## C4H12Cl2CoN20 (space group P4nc, No. 104), at 16 GPa
vdW-DF results
mh* (harmonic average over directions): 1.024 m_e
maximum local spin moment: 0.831 μB

## LiNbS2 (space group P-6m2, No. 187)
DFT-LDA results
mh* (harmonic average over directions): 0.675 m_e

## C8H12O4 (space group P-1, No. 2)
r2SCAN+D3(BJ) results
remark: doubtful
mh* (harmonic average over directions): 2.446 m_e

## CdP2 (space group Pna2_1, No. 33), +2% biaxial strain in (100), no Poisson relaxation
GLLB-SC results
mh* (harmonic average over directions): 0.642 m_e

## C6H6S6 (space group P21/c), at 4.5 GPa
HISS results
remark: doubtful
mh* (harmonic average over directions): 1.954 m_e

## SeSnTeZn (space group P6_3mc, No. 186)
rev-vdW-DF2 results
mh* (harmonic average over directions): 0.237 m_e

## BrC3F3N2S3 (space group P2_1/m, No. 11)
r2SCAN+D3(BJ) results
remark: doubtful
mh* (harmonic average over directions): 2.541 m_e

## C10H8BrNO2S (space group P-1, No. 2)
HISS results
remark: doubtful
mh* (harmonic average over directions): 2.683 m_e

## AlN (space group Fm-3m)
WC results
mh* (harmonic average over directions): 0.585 m_e

## BaPdS2 (space group Cmcm, No. 63), -3% (001) biaxial strain
optB88-vdW results
remark: doubtful
mh* (harmonic average over directions): 1.270 m_e

## Li4Hf2Se5S (space group Pm)
DFT (PBEsol) results
remark: doubtful
mh* (harmonic average over directions): 0.503 m_e

## MgO4SnZn2 (space group Pmm2, No. 25)
r2SCAN meta-GGA results
remark: doubtful
mh* (harmonic average over directions): 1.062 m_e

## TiGeO4 (space group I41/amd), on the lattice of ZrGeO4
SCAN+rVV10 results
mh* (harmonic average over directions): 2.470 m_e

## CaO6SnTi2 (space group P4mm, No. 99)
DFT (PBEsol) results
remark: doubtful
mh* (harmonic average over directions): 0.651 m_e

## AgF6S16Sb (space group C2/c, No. 15), at 2 GPa
DFT-LDA results
mh* (harmonic average over directions): 2.143 m_e

## Al2S2Se3 (space group Cm, No. 8), -1% uniaxial deformation along [010]
MGGAC results
remark: doubtful
mh* (harmonic average over directions): 3.820 m_e